| Formula | System | Method | Remark | C_Q (e²qQ/h) of ¹⁷O [MHz] |
|---|---|---|---|---|
| amorphous phase of InGaZnO4 (3 K/ps quench) | O atom (bonded to 2 Ga and 1 Zn; to 3 Ga without the defect; 2.70 Å from the defect) at an O vacancy (charge +2; the missing O was bonded to 1 In, 1 Ga and 2 Zn; nearest metals Zn at 2.1 Å, Zn at 2.3 Å, In at 2.5 Å, Zn at 3.0 Å and Ga at 3.1 Å) | LAK on r²SCAN geometries | such values missed their lab check; a learned potential made the glass; includes a lasting rearrangement of the glass | 3.58 |